Computed values

Compound, Symmetry, Case, measured, Theory, Calculated maximum bandgap in the neighbourhood of the Fermi energy [eV], Calculated E_gap (HOMO-LUMO) [eV]
MgGeP2, I-42d, -, "MgGeP2 (sphalerite, F-43m): band gap = 2.0 eV", HSE06 hybrid DFT, 2.116, 2.116
cubic Na₂LiRhH₆, Fm3̄m, "neutral Li vacancy defect (v(Li)), 40-atom cell", -, WC, 2.661, 0.000